Simulation summary

formula  space group  system  functional  remark  result
gas-phase formation of Zr(OH)2F2 and HF from Zr(OH)F3 and H2O by protonolysis  -  -  ωB97X-D3(BJ)  -  r(Zr–O) for the bond formed in the first product 1.91 angstrom; Mayer bond order of the first product's new zirconium–oxygen bond 0.93; q_Zr (Hirshfeld, product 1) 0.96 e; new H–F bond length in the second product 0.93 angstrom; Mayer bond index for the H-F bond formed in the second product 0.97
hexagonal HfB2 (hafnium diboride)  P6/mmm  Co solute, rich limits from the elemental reference phases or the onset of spontaneous vacancy formation, neglecting secondary compound phases  PBEsol on r²SCAN geometries  not checked against measurements; may not be converged with the cell's size; this route is in doubt  equilibrium interstitial diffusion activation energy Q in the Hf-rich limit, measured from its lowest-energy site 7.05 eV; equilibrium interstitial diffusion activation energy Q in the B-rich limit, measured from its lowest-energy site 6.69 eV